crystal	space group	system	method	remark	result
SrTeO4	C2/c	neutral Sr-on-Te antisite, 24-atom cell, from the pure elements	r2SCAN	doubtful: two programs disagree under PBEsol	formation energy 2.85 eV
Ti3Ni3Ge2Si	P-62m, no. 189	(10-10) face, 10.7 Å thick film	HSE06	-	calculated band gap 0.00 eV
SrAuBi	F-43m	neutral Au vacancy, 24-atom cell, from the pure elements	PET-MAD-S 1.6 (machine-learned potential)	-	formation energy 0.35 eV
LaPd2Al3	P6/mmm, no. 191	In on the Pd site (In_Pd), on 1 of 12 sublattice sites	OFR2	doubtful: it includes the strain energy of another functional's geometry	substitution energy 1.56 eV